DFT results

compound; symmetry; system; functional; remark; result
Ir(acetylacetonate)3 adsorbate on the Ir(111) slab; -; acac: acetylacetonate; rev-vdW-DF2; this method missed its lab check on binding energies; "harmonic free energy of adsorption at 10 Pa (200 °C) -0.45 eV; harmonic free energy of adsorption at 10 Pa (300 °C) -0.06 eV; harmonic free energy of adsorption at 10 Pa (400 °C) 0.32 eV"
polar orthorhombic (Pca21) HfO₂ with V on 12.5% of the cation sites and N on 6.25% of the anion sites; -; stress-free, one quasi-random Hf28V4O60N4 cell; DFT (r2SCAN); not checked against measurements; "lattice constant a 5.322 Å; lattice constant b 4.997 Å; lattice constant c 5.055 Å"
zincblende AlN with 6.25% Hf and 2.08% charge-compensating vacancies on the cation sublattice; -; stress-free, one quasi-random Al44Hf3N48 cell; DFT (r2SCAN); not checked against measurements; energy relative to the wurtzite phase 63.1 meV per formula unit
4 Pd atoms clustered on an α-cristobalite SiO₂(101) surface having 4.9 single surface hydroxyls (one OH per Si) per nm²; -; lowest form found, unreacted with the surface; r²SCAN+rVV10; "this method missed its lab check; may include a change of the surface itself; this method wrongly makes the bulk metal magnetic"; energy per atom relative to the bulk metal 2.12 eV
reaction Ti(NH3)CpCl2* → Ti(NH2)CpCl2* + H* on N/Ti-terminated TiN(100); -; -; harmonic transition-state theory on optB88-vdW//rev-vdW-DF2; the same calculation in rev-vdW-DF2 missed its lab check on barriers; "log10 of the forward rate constant in s⁻¹ (200 °C) 3.8; log10 of the forward rate constant in s⁻¹ (300 °C) 5.2; log10 of the forward rate constant in s⁻¹ (400 °C) 6.2; log10 of the backward rate constant in s⁻¹ (300 °C, per site at unit coverages) -0.7"
Ni₂ScSi₂; #139; -; RPBE + Boltzmann transport; the same calculation in r2SCAN missed its lab check; "electron mean free path at 295 K, as ρλ over the phonon-limited resistivity (along a) 5.43 nm; electron mean free path at 295 K, as ρλ over the phonon-limited resistivity (along c) 5.97 nm; current-weighted electron mean free path at 295 K (along a) 6.30 nm; current-weighted electron mean free path at 295 K (along c) 6.79 nm"
Gd–Si co-doped polar o-phase HfO₂ (Pca2_1) with Gd on 12.5% and Si on 6.25% of cation sites, compensated by vacancies on 3.12% of O sites; -; stress-free, one quasi-random Hf26Gd4Si2O62 cell; DFT (LDA); "not checked against measurements; the polar phase is strongly distorted"; mean optical permittivity 4.90
fluorinated alpha-Al₂O₃(0001), 15.3 F/nm²; -; reaction Al* + DME(g) → Al(DME)* (DME = 1,2-dimethoxyethane) at a top Al atom (originally bonded to 3 O and 3 F), 1.37 nm² cell; RPBE//r²SCAN+rVV10; "not checked against measurements; a state may be metastable"; reaction energy of the ligand's uptake 1.20 eV
vapor-phase conversion of MoO₂Br₂ and Al(C₂H₅)₃ into MoO₂(C₂H₅)Br and Al(C₂H₅)₂Br by exchange of ligands; -; -; ωB97X-D3(BJ); -; "activation entropy at 298 K and 1 bar (from separated reactants, singlet path) -206.0 J/(mol K); zero-point contribution to the activation enthalpy (from separated reactants, singlet path) 6.1 kJ/mol"
OH-terminated amorphous Ta₂O₅ (4.7 OH nm⁻²); -; "reaction O-H* + Ru(EtCp)2 → O-Ru(EtCp)* + EtCpH (Ru(EtCp)2 = bis(ethylcyclopentadienyl)ruthenium) at a full inhibitor layer of (dimethylamino)trimethylsilane (bound by SiMe3(NMe2) + H* → SiC3H9* + C2H7N; 3.9 per nm²), 1.27 nm² cell"; ωB97M-V//r²SCAN+rVV10; "not checked against measurements; from a constrained structure, not a true saddle; one patch of a glass that a learned potential made; the slab has a lower form"; "transition-state energy (relative to the separated reactants) 5.99 eV; shift of the transition-state energy by the inhibitor (inhibited less uninhibited surface, each at its best site) 5.75 eV"
gaseous SiO2; -; name: silicon dioxide; ωB97M-V without VV10//ωB97X-D3(BJ); -; dipole moment 0.00 D
diamond (C); -; substitutional mercury dopant (Hg_C), net spin 3 μB at charge +1 and 2 μB at charge 0; DD-r²SCAN; the spin is unsure; "mass-weighted displacement ΔQ between the charge states (+1/0) 0.91 amu^½ Å; largest displacement of an atom between the charge states (+1/0) 0.05 Å"